Simulation summary

amorphous-phase HfSiO4, reaction Si-O + NH3 → Si-NH2 + H-O of one molecule with one Si-O bond, scission of a representative 1.62 Å bond, with 4 O around the attacked silicon and 2 Si subtending 133° at the leaving oxygen; rev-vdW-DF2 on r2SCAN+rVV10 geometries (remark: barely checked against measurements; a learned potential made the glass; other bonds change too; probably about 0.2 eV too low, to judge by coupled cluster on molecules; the search is unsure in glasses with a metal; a higher saddle may lie on the way; the search may have missed a lower form); transition-state energy (relative to the free gas and the empty glass) 0.96 eV